* phi-AgIn2 (I4/mcm), (100) surface, 6.8 Å film: HSE06 computed E_g 0.0 eV [measured: bulk AgIn2 (C16, I4/mcm): band gap 0 eV (a metal, no gap)]
* ZnMg2O3(010) surface (Cmmm, No. 65), t_film = 12.7 Å: N12-SX computed E_g 3.1 eV
* In5Ge, (010) surface slab, thickness of about 8 Å, with substitution of the outermost In by Sn: LDA computed E_g 0.0 eV
* MoPt2-type Pt2W: LDA computed E_g 0.0 eV
* W2TaS6 (Cm, No. 8): r2SCAN+D3(BJ) computed E_g 0.0 eV
* In2Ag3Au4(100) surface (C2/m, No. 12), t_film = 8.8 Å: PBEsol+D3 computed E_g 0.0 eV
* MgTiIrPt (I-4m2), (100) surface, 4.1 Å film: rMS-RPBEl computed E_g 0.0 eV
* HfCdF6, (001) surface slab, thickness: approx. 8 Å: HSE12s computed E_g 8.1 eV
* InSc2N3(001) surface (Pmmn, No. 59), t_film = 9.6 Å: LDA computed E_g 0.0 eV
* gamma-Rh2SrAs2(101) surface, t_film = 15.2 Å: HISS computed E_g 0.0 eV
* GaIn2P2As(010) surface (Cm, No. 8), t_film = 6.1 Å: HSE03 computed E_g 1.0 eV
* CdLiRbS2(010) surface (C2/m, No. 12), t_film = 8.4 Å: HSE06 computed E_g 2.8 eV
* AlCuTe2 (Pm, No. 6): r2SCAN+D3(BJ)+SOC computed E_g 0.9 eV [measured: AlCuTe2 (I-42d): band gap 2.06 eV]
* CoAuS2 (P2/c, No. 13): PBEsol+U (remark: doubtful: the gap is so narrow that the bands may be crossed or inverted) computed E_g 0.1 eV
* TaHfS2Se2 (C2/m, No. 12), atomically thin sheet, thickness 1 layer: HSE06+D3(BJ) computed E_g 0.0 eV
* Ba3As2S8 (P-3m1, No. 164): HSE06 computed E_g 2.3 eV